Calculated properties

At the r2SCAN with HSE06's shift level, a-As₄₅Te₃₅Si₂₀ (remark: a learned potential made the glass) shows a real part of the refractive index at 1550 nm of 3.570. At the r2SCAN with HSE06's shift level, a-Ge₅₀Se₄₀Si₁₀ (remark: a learned potential made the glass) shows a real part of the refractive index at 1550 nm of 3.889. According to r2SCAN with HSE06's shift, a-As₃₅Se₃₅Ge₃₀ (remark: a learned potential made the glass) has a real part of the refractive index at 1550 nm of 3.665. According to r2SCAN with HSE06's shift, amorphous Ge6Se94 (remark: a learned potential made the glass) has a real part of the refractive index at 1550 nm of 2.602. According to r2SCAN with HSE06's shift, a-Te₄₉Ge₂₂Sb₂₂Ga₇ (remark: a learned potential made the glass) has a real part of the refractive index at 1550 nm of 4.751. At the r2SCAN with HSE06's shift level, a-As₄₅Se₃₉Ga₁₆ (remark: a learned potential made the glass) shows a real part of the refractive index at 1550 nm of 3.226. According to r2SCAN with HSE06's shift, amorphous Ge30As28Si12Se30 (remark: a learned potential made the glass) has a real part of the refractive index at 1550 nm of 3.628. At the r2SCAN with HSE06's shift level, a-Te₇₈S₁₁Se₆As₅ (remark: a learned potential made the glass) shows a real part of the refractive index at 1550 nm of 4.480. According to r2SCAN with HSE06's shift, a-Te₄₀Sb₃₈Ge₂₂ (remark: a learned potential made the glass) has a real part of the refractive index at 1550 nm of 5.380. At the r2SCAN with HSE06's shift level, a-Ge₅₀Te₃₈As₁₂ (remark: a learned potential made the glass) shows a real part of the refractive index at 1550 nm of 4.660. At the r2SCAN with HSE06's shift level, amorphous Si47Se53 (remark: a learned potential made the glass) shows a real part of the refractive index at 1550 nm of 2.454. At the r2SCAN with HSE06's shift level, amorphous Ge21Ga18Te61 (remark: a learned potential made the glass) shows a real part of the refractive index at 1550 nm of 3.902. At the r2SCAN with HSE06's shift level, a-Ga₃₀Ge₁₀Te₆₀ (remark: a learned potential made the glass) shows a real part of the refractive index at 1550 nm of 3.902. According to r2SCAN with HSE06's shift, a-Sb₃₆As₃₂Se₃₂ (remark: a learned potential made the glass) has a real part of the refractive index at 1550 nm of 4.449. According to r2SCAN with HSE06's shift, a-Sb₃₉Se₃₈As₂₃ (remark: a learned potential made the glass) has a real part of the refractive index at 1550 nm of 4.296. At the r2SCAN with HSE06's shift level, a-Ge₃₇S₂₄As₂₀Se₁₉ (remark: a learned potential made the glass) shows a real part of the refractive index at 1550 nm of 3.085. According to r2SCAN with HSE06's shift, amorphous Ge14Se80S6 (remark: a learned potential made the glass) has a real part of the refractive index at 1550 nm of 2.470. At the r2SCAN with HSE06's shift level, a-Te₆₆Ge₂₂Se₁₂ (remark: a learned potential made the glass) shows a real part of the refractive index at 1550 nm of 4.121. According to r2SCAN with HSE06's shift, amorphous Ge21Sn15Te53S11 (remark: a learned potential made the glass) has a real part of the refractive index at 1550 nm of 4.521. According to r2SCAN with HSE06's shift, a-Se₅₇Sb₂₀Te₁₅Ge₈ (remark: a learned potential made the glass) has a real part of the refractive index at 1550 nm of 3.193. At the r2SCAN with HSE06's shift level, a-As₄₇Te₃₇Se₁₆ (remark: a learned potential made the glass) shows a real part of the refractive index at 1550 nm of 4.103. According to r2SCAN with HSE06's shift, a-Te₅₈Ge₂₄As₁₈ (remark: a learned potential made the glass) has a real part of the refractive index at 1550 nm of 4.203. At the r2SCAN with HSE06's shift level, amorphous Ge10Se90 (remark: a learned potential made the glass) shows a real part of the refractive index at 1550 nm of 2.584. According to r2SCAN with HSE06's shift, a-S₇₁Ge₂₉ (remark: a learned potential made the glass) has a real part of the refractive index at 1550 nm of 2.002. According to r2SCAN with HSE06's shift, a-S₈₂Se₁₁Ge₇ (remark: a learned potential made the glass) has a real part of the refractive index at 1550 nm of 2.112. According to r2SCAN with HSE06's shift, a-Sb₄₀Te₃₈As₂₂ (remark: a learned potential made the glass) has a real part of the refractive index at 1550 nm of 5.224. At the r2SCAN with HSE06's shift level, a-Se₄₆Ge₂₉As₂₅ (remark: a learned potential made the glass) shows a real part of the refractive index at 1550 nm of 2.995. At the r2SCAN with HSE06's shift level, a-Ge₃₄Se₃₀Te₂₆S₁₀ (remark: a learned potential made the glass) shows a real part of the refractive index at 1550 nm of 3.129. At the r2SCAN with HSE06's shift level, a-Se₆₃S₂₀Ge₁₇ (remark: a learned potential made the glass) shows a real part of the refractive index at 1550 nm of 2.368. At the r2SCAN with HSE06's shift level, amorphous Ge29Te71 (remark: a learned potential made the glass) shows a real part of the refractive index at 1550 nm of 4.426. According to r2SCAN with HSE06's shift, a-Te₇₄Ge₂₁Sb₅ (remark: a learned potential made the glass) has a real part of the refractive index at 1550 nm of 4.484. At the r2SCAN with HSE06's shift level, a-Se₄₀Te₃₁Ga₂₀Ge₉ (remark: a learned potential made the glass) shows a real part of the refractive index at 1550 nm of 3.198.